Computed values

PBEsol on r2SCAN+rVV10 geometries run on free-standing HfO2 slab (parent phase: tetragonal P42/nmc, orientation: (101), cation layers: 6), indexed on a 3.6 × 3.6 × 5.2 Å cell, bare, doped with 1 Ta for Hf and 1 N for O per 45 Å² cell, dopants in the outermost cation layer (remark: the same calculation in r2SCAN+rVV10 missed its lab check; the doped film is only metastable; the doped film is only metastable with the dopants in the middle) finished: segregation energy from the film's middle (negative if favorable) = -0.403 eV per Ta